First-principles data

DFT-PBEsol predicts that anti-rutile dititanium nitride (ε_biax = -3% in the (110) plane, all other strains zero) (remark: without LO-TO splitting) has an ω_max(Γ) of 743 1/cm.

DFT-r2SCAN predicts that K4Br2IClF4 [Amm2] (remark: without LO-TO splitting) has an ω_max(Γ) of 358 1/cm.

PET-OMAD-S (machine-learned potential) gives Cu2GaAlSe4 [I-4] (+5.4% shear, axes [110] and [001]) (remark: without LO-TO splitting) an ω_max(Γ) of 346 1/cm.

DFT-r2SCAN gives SiSnO4 [P2_1/c] (remark: without LO-TO splitting) an ω_max(Γ) of 851 1/cm.